Simulation summary

oxygen vacancy (V_O) in amorphous InGaZnO₄ quenched at 3 K/ps (168-atom sample no. 3, Fermi level at the conduction band minimum, against ½O2) was studied in HSE06 (remark: a learned potential made the glass; not checked against measurements), where its lowest defect formation energy over all sites, charge state +2 equals 2.12 eV and its lowest defect formation energy over all sites, charge state 0 equals 2.42 eV.